Simulation summary

Formula	Space group	System	Functional	Remark	Result
zirconium(IV) oxide (ZrO2)	Pca21	Ar at an interstitial site	r2SCAN	this charge state isn't settled	argon Bader net charge at a total defect charge of +4 -0.02 e
B-Nb2O5	C2/c	interstitial Ar	r2SCAN	the guest may have taken a host atom's site	argon Bader net charge at a total defect charge of +3 0.02 e; argon Bader net charge at a total defect charge of +2 0.02 e